{"formula": "trigonal MgZn₂Te₃", "sg": "P3m1", "xc": "r²SCAN", "density [g/cm³]": 4.928, "mean distance to the nearest neighbour [Å]": 2.669, "lattice constant a [Å]": 4.394, "lattice constant c [Å]": 10.84, "mean distance from the Te site to its 4 nearest neighbours [Å]": 2.698}
{"formula": "CrIr3", "sg": "Pm-3m", "case": "-1.5% biaxial strain in the (110) plane", "xc": "r²SCAN", "density [g/cm³]": 19.37, "mean distance to the nearest neighbour [Å]": 2.651, "shortest distance from Cr to its first shell of neighbours [Å]": 2.651, "longest distance from Cr to its first shell of neighbours [Å]": 2.712, "strain normal to the (110) plane [%]": 0.767}
{"formula": "cubic YAlF₆", "sg": "Fm3̄m", "xc": "HSE", "density [g/cm³]": 3.037, "mean distance to the nearest neighbour [Å]": 1.853, "lattice constant a [Å]": 7.951, "mean distance from the Al site to its 6 nearest neighbours [Å]": 1.808}
{"formula": "monoclinic ordered HfTa₀.₅Nb₁.₅C₂", "sg": "C2", "xc": "r²SCAN", "density [g/cm³]": 10.38, "mean distance to the nearest neighbour [Å]": 2.201, "lattice constant a [Å]": 5.419, "lattice constant b [Å]": 9.862, "lattice constant c [Å]": 5.417, "β of the conventional cell [°]": 107.1}
{"formula": "Cd2SiO4", "sg": "I-42d", "xc": "r²SCAN", "density [g/cm³]": 5.438, "mean distance to the nearest neighbour [Å]": 1.804, "lattice constant a [Å]": 7.560, "lattice constant c [Å]": 6.773, "mean distance from the Cd site to its 4 nearest neighbours [Å]": 2.216}
{"formula": "rhombohedral AuIn₂Ag₂Sb", "sg": "R3̄m", "xc": "GGA-PBEsol", "density [g/cm³]": 9.184, "mean distance to the nearest neighbour [Å]": 2.809, "lattice constant a [Å]": 4.456, "lattice constant c [Å]": 24.10, "mean distance from the Ag site to its first shell of neighbours [Å]": 2.826}
{"formula": "triclinic KYIn₂I₃Cl₃", "sg": "P1", "xc": "HSE", "density [g/cm³]": 3.473, "mean distance to the nearest neighbour [Å]": 2.890, "lattice constant a [Å]": 7.734, "lattice constant b [Å]": 7.967, "lattice constant c [Å]": 8.171, "mean distance from Cl to its nearest neighbour [Å]": 2.618}
{"formula": "cubic Co₂CuAl", "sg": "Fm3̄m", "xc": "r²SCAN", "density [g/cm³]": 7.628, "mean distance to the nearest neighbour [Å]": 2.452, "lattice constant a [Å]": 5.662, "mean distance from the Co site to its 8 nearest neighbours [Å]": 2.452}
{"formula": "tetragonal ScAl₄Sb₄P", "sg": "I4̄", "xc": "GGA-PBEsol", "density [g/cm³]": 3.958, "mean distance to the nearest neighbour [Å]": 2.546, "lattice constant a [Å]": 9.570, "lattice constant c [Å]": 6.147, "mean distance from P to its 4 nearest neighbours [Å]": 2.399, "mean distance from Sb to its 4 nearest neighbours [Å]": 2.705}
{"formula": "rhombohedral ordered In₀.₄Ga₀.₆As₀.₆Sb₀.₄", "sg": "R3m", "xc": "r²SCAN", "density [g/cm³]": 5.469, "mean distance to the nearest neighbour [Å]": 2.559, "lattice constant a [Å]": 4.263, "lattice constant c [Å]": 52.50, "mean distance from the As site to its 4 nearest neighbours [Å]": 2.568}
{"formula": "trigonal tantalum hemicarbide (Ta₂C)", "sg": "P3̄1m", "xc": "r²SCAN", "density [g/cm³]": 15.01, "mean distance to the nearest neighbour [Å]": 2.179, "lattice constant a [Å]": 5.405, "lattice constant c [Å]": 4.906, "mean distance from the Ta site to its 3 nearest neighbours [Å]": 2.182, "lab value": "Ta2C (P-3m1): density = 15.2 g/cm³"}
{"formula": "tetragonal BaMn₂P₂O", "sg": "P4/mmm", "xc": "GGA-PBEsol", "density [g/cm³]": 5.611, "mean distance to the nearest neighbour [Å]": 2.312, "lattice constant a [Å]": 3.967, "lattice constant c [Å]": 6.116, "mean distance from the P site to its 4 nearest neighbours [Å]": 2.431}
{"formula": "monoclinic RbSiH₂", "sg": "C2", "xc": "r²SCAN", "density [g/cm³]": 1.982, "mean distance to the nearest neighbour [Å]": 1.873, "lattice constant a [Å]": 11.73, "lattice constant b [Å]": 5.475, "lattice constant c [Å]": 7.987, "β of the conventional cell [°]": 130.9}
{"formula": "NaLi2WO3F3", "sg": "R3", "xc": "r²SCAN", "density [g/cm³]": 4.835, "mean distance to the nearest neighbour [Å]": 1.916, "lattice constant a [Å]": 5.187, "lattice constant c [Å]": 14.40, "mean distance from Na to its 6 nearest neighbours [Å]": 2.309, "mean distance from Li to its 6 nearest neighbours [Å]": 2.111}
{"formula": "cubic ordered Hf₀.₅Zr₀.₅Pd₂", "sg": "F4̄3m", "xc": "r²SCAN", "density [g/cm³]": 11.24, "mean distance to the nearest neighbour [Å]": 2.779, "lattice constant a [Å]": 7.434, "mean distance from the Pd site to its 6 nearest neighbours [Å]": 2.628}
{"formula": "rhombohedral FeNiO₃", "sg": "R3̄", "xc": "r²SCAN", "density [g/cm³]": 5.715, "mean distance to the nearest neighbour [Å]": 1.892, "lattice constant a [Å]": 4.930, "lattice constant c [Å]": 13.46, "mean distance from the Fe site to its 6 nearest neighbours [Å]": 1.951}